Calculated properties

r2SCAN ΔSCF on r2SCAN+rVV10 geometries predicts that a surface Ti atom (bonded to 5 N, and to Si of the adsorbate; level with the adsorbate-free surface's top heavy atom) beside intact adsorbed SiH3 on clean TiN(100) slab (coverage 0.86 per nm²) (remark: its lab check passed, but had no case like this; its calibration, in a metal, may not carry over) has a BE(Ti 2p3/2) relative to the Fermi edge with single-line experimental calibration of 454.86 eV.